Li2Rh in P63/mmc / r²SCAN / G-modulus: 20 GPa / E: 53 GPa
YTiO3 (yttrium titanium oxide) in Pca21 / r2SCAN+U / G-modulus: 76 GPa / E: 187 GPa
Gd2AsO2 in P-1 / r²SCAN / G-modulus: 34 GPa / E: 89 GPa
LiFe2Rh3O8 (lithium iron rhodium oxide) in P4332 / r2SCAN+U / G-modulus: 62 GPa / E: 168 GPa
Mn2BeB (manganese beryllium boride) in Amm2 / r²SCAN / G-modulus: 138 GPa / E: 316 GPa
BaIn2SnTe4 (barium indium tin telluride) in P-421c / r2SCAN+rVV10 / G-modulus: 13 GPa / E: 32 GPa
CuMg3O4 in I4/mcm / r2SCAN+U / G-modulus: 114 GPa / E: 279 GPa
Al2ZnGeN4 in I-4 / r²SCAN / G-modulus: 118 GPa / E: 297 GPa
intermetallic AgGaAl in F-43m / r²SCAN / G-modulus: 18 GPa / E: 49 GPa
barium molybdate in I41/amd / r²SCAN / G-modulus: 13 GPa / E: 37 GPa
LiNd2HO3 in Immm / r²SCAN / G-modulus: 95 GPa / E: 234 GPa
SmHgW2O8 in P-1 / r2SCAN+rVV10 / G-modulus: 27 GPa / E: 69 GPa
TaNiPt2 in I4/mmm / r²SCAN / G-modulus: 120 GPa / E: 314 GPa
CdV4O9 (cadmium vanadium oxide) in P4/n / r2SCAN+U / G-modulus: 44 GPa / E: 110 GPa
SnCaSr2BaSeS4 in P1 / r2SCAN+rVV10 / G-modulus: 27 GPa / E: 68 GPa
Ga2Cu2SeS3 in C2 / r2SCAN+rVV10 / G-modulus: 37 GPa / E: 97 GPa
Mg2Ge3O8 in C2/m / r²SCAN / G-modulus: 65 GPa / E: 171 GPa
CuAu4Sn in R3 / r²SCAN / G-modulus: 18 GPa / E: 50 GPa
Ti4VC4 (titanium vanadium carbide) in C2/m / r²SCAN / G-modulus: 158 GPa / E: 382 GPa
BeGeN2 in P-42c / r²SCAN / G-modulus: 156 GPa / E: 377 GPa
B5CN4 in I-4 / GGA-PBEsol / G-modulus: 295 GPa / E: 695 GPa
BaGeSi in Pnma / r²SCAN / G-modulus: 19 GPa / E: 49 GPa
Be4SiC3 in P-4m2 / r²SCAN / G-modulus: 229 GPa / E: 506 GPa
WAl6La4Sr4SiO24 in P4mm / r²SCAN / G-modulus: 129 GPa / E: 318 GPa